First-principles data

r²SCAN+SOC gives TiTaNbIr (F-43m) a density of states within about 0.2 eV of the Fermi energy of 0.717 states/eV per atom and an average vF of 3.809 10⁵ m/s.
MS-B86bl predicts that the Sc2AsTe (11-20) surface (R-3m) (13.8 Å thick film) has a density of states within about 0.2 eV of the Fermi energy of 0.492 states/eV per atom.
HSE06 hybrid DFT gives the (100) surface of Ag4Al5 (P-1) (12.1 Å film) (remark: doubtful) a density of states within about 0.2 eV of the Fermi energy of 0.312 states/eV per atom.
r2SCAN meta-GGA predicts that the Ti3WNi2 (110) surface (P4/mmm) (4.4 Å thick film) (remark: doubtful) has a density of states within about 0.2 eV of the Fermi energy of 1.215 states/eV per atom.
DFT (PBEsol) gives the AuAg (001) surface (Imma) (12.1 Å thick film) a density of states within about 0.2 eV of the Fermi energy of 0.322 states/eV per atom.
rVV10 predicts that a sheet of Ta2MoS5Se (Cm) (1 layer) has a density of states within about 0.2 eV of the Fermi energy of 0.661 states/eV per atom.
BEEF-vdW predicts that the TaW6 (10-10) surface (R-3) (10.3 Å thick film) has a density of states within about 0.2 eV of the Fermi energy of 0.703 states/eV per atom.
DFT (PBEsol) predicts that Mg4Sc5Ni (P4/mmm) has a density of states within about 0.2 eV of the Fermi energy of 1.018 states/eV per atom, a G_VRH of 26.60 GPa, a modulus of elasticity (Hill average) of 68.91 GPa, an elastic stiffness coefficient c11 of 101.5 GPa, an elastic stiffness coefficient c12 of 25.93 GPa and an elastic stiffness coefficient c13 of 49.75 GPa.
DFT (PBEsol) predicts that the MgY2S3 (100) surface (I4/mmm) (7.6 Å thick film) (remark: doubtful) has a density of states within about 0.2 eV of the Fermi energy of 0.402 states/eV per atom.
HISS predicts that TiNb3C2N2 (I4/mmm) has a density of states within about 0.2 eV of the Fermi energy of 0.319 states/eV per atom.
r²SCAN+SOC gives the Y4ZnAl3 (110) surface (P4/mmm) (5.0 Å thick film) (remark: doubtful) a density of states within about 0.2 eV of the Fermi energy of 0.723 states/eV per atom.
r2SCAN meta-GGA gives a thin (10-10)-oriented layer of Ta2NbP3 (film thickness ca. 10 Å, Miller–Bravais indices {11-20} in the underlying hexagonal lattice) a density of states within about 0.2 eV of the Fermi energy of 0.409 states/eV per atom.
MS-PBEl predicts that WPt3 (Pmmn) has a density of states within about 0.2 eV of the Fermi energy of 0.604 states/eV per atom.
r2SCAN meta-GGA predicts that the Ni3Cu (11-20) surface (R-3m) (4.9 Å thick film) has a density of states within about 0.2 eV of the Fermi energy of 0.859 states/eV per atom, a spin polarisation near the Fermi level of -57.27 % and a max. atomic spin moment ms of 0.903 μ_B.
r2SCAN meta-GGA predicts that the BaMg5Au2 (010) surface (Immm) (12.4 Å thick film) has a density of states within about 0.2 eV of the Fermi energy of 0.535 states/eV per atom.
DFT-LDA gives the Sc6Sn2O (111) surface (Fm-3m) (15.3 Å thick film) a density of states within about 0.2 eV of the Fermi energy of 1.318 states/eV per atom.
HISS predicts that a thin (110)-oriented layer of PdSn (thickness ≈ 10 Å, Si substituted for the outermost Sn) has a density of states within about 0.2 eV of the Fermi energy of 0.257 states/eV per atom.
HSE06 hybrid DFT gives the MgScCu2Ga2 (11-20) surface (P-3m1) (6.4 Å thick film) a density of states within about 0.2 eV of the Fermi energy of 0.461 states/eV per atom.
r2SCAN meta-GGA predicts that the (111) surface of Ca2Rh (Fm-3m) (15.7 Å film) has a density of states within about 0.2 eV of the Fermi energy of 0.812 states/eV per atom.
DFT (PBEsol) gives the VSnO2 (11-20) surface (R-3m) (7.6 Å thick film) (remark: doubtful: the cells may be in different spin or electronic states, so their differences needn't come from the stated change) a density of states within about 0.2 eV of the Fermi energy of 0.432 states/eV per atom, a spin polarisation near the Fermi level of 19.80 % and a max. atomic spin moment ms of 1.459 μ_B.
r²SCAN+D3(BJ)-ATM gives the BaPd2InGe (100) surface (P4/nmm) (9.0 Å thick film) (remark: doubtful) a density of states within about 0.2 eV of the Fermi energy of 0.705 states/eV per atom.
r2SCAN meta-GGA gives HfNb2Ga2 (P4/mbm) a density of states within about 0.2 eV of the Fermi energy of 0.604 states/eV per atom.
DFT (PBEsol) gives MnHfSb2 (P-3m1) a density of states within about 0.2 eV of the Fermi energy of 0.670 states/eV per atom, an average vF of 3.714 10⁵ m/s, a spin polarisation near the Fermi level of -2.25 %, a G_VRH of 46.82 GPa, a modulus of elasticity (Hill average) of 115.9 GPa and an elastic stiffness coefficient c11 of 104.9 GPa.
DFT (PBEsol) predicts that the SrIr2In2 (100) surface (I4/mmm) (4.5 Å thick film) (remark: doubtful) has a density of states within about 0.2 eV of the Fermi energy of 0.636 states/eV per atom.
HSE06 hybrid DFT predicts that the SrMg4 (110) surface (I4/m) (5.1 Å thick film) has a density of states within about 0.2 eV of the Fermi energy of 0.502 states/eV per atom.
r²SCAN+SOC gives HfAu2Zn (Fm-3m) a density of states within about 0.2 eV of the Fermi energy of 0.399 states/eV per atom and an average vF of 7.407 10⁵ m/s.
rVV10 predicts that Sn2Te3 (R-3m) has a density of states within about 0.2 eV of the Fermi energy of 0.608 states/eV per atom.
DFT (PBEsol) gives the Zr6CuTe2 (10-10) surface (P-62m) (19.7 Å thick film) a density of states within about 0.2 eV of the Fermi energy of 0.990 states/eV per atom.
WC predicts that the (111) surface of Na (Im-3m) (14.5 Å film) (remark: doubtful) has a density of states within about 0.2 eV of the Fermi energy of 0.668 states/eV per atom.
rVV10 gives an atomically thin sheet of TaMoS2Te2 (Pm) (number of layers: 1) a density of states within about 0.2 eV of the Fermi energy of 0.731 states/eV per atom.
DFT (PBEsol) gives Sc3CP (Cmcm) a density of states within about 0.2 eV of the Fermi energy of 0.836 states/eV per atom, a G_VRH of 71.34 GPa, a modulus of elasticity (Hill average) of 177.6 GPa, a Poisson's ratio νH in the Hill approximation of 0.245, a polycrystalline longitudinal elastic wave velocity vl of 7.587 km/s and a transverse sound velocity vt of the polycrystalline aggregate of 4.411 km/s.
r2SCAN meta-GGA predicts that the (11-20) surface of Ir3Si2 (P-3m1) (6.0 Å film) has a density of states within about 0.2 eV of the Fermi energy of 0.535 states/eV per atom.